- orthorhombic ZrPdAl$_{2}$ intermetallic (space group #63), (170)-oriented surface: DFT (r2SCAN) work function 4.25 eV